crystal, space group, case, theory, theoretical band gap E_g [eV], measured
Sr2NiCu, -, "(10-10) film, about 7 Å thick (on the ordered crystal's own axes), with Co for the outermost Cu", HSE06, 0.0, -
MoIrAl, Imma, "(001) surface, 11.2 Å film", r²SCAN+SOC, 0.0, -
hexagonal NiCu3(11-20) surface, "P-6m2, #187", 3.7 Å slab, LDA, 0.0, "bulk Cu0.75Ni0.25 (alloy, Fm-3m): band gap 0 eV (metallic, no gap)"
Mg4Sn3, Immm, "(100) surface, 6.5 Å film", HSE06, 0.0, -
hexagonal Co5Ni(10-10) surface, "P-62m, #189", 3.7 Å slab, r2SCAN, 0.0, -
trigonal KRhTe2(10-10) surface, "P-3m1, #164", 17.7 Å slab, PBEsol, 0.2, -
monoclinic TaW2Mo8(001) surface, "C2/m, #12", 5.9 Å slab, optPBE-vdW, 0.0, -
tetragonal YB2C2, "I4/mcm, #140", -, HSE06, 0.0, "YB2C2 (phase not stated): band gap 0 eV (a metal, no gap)"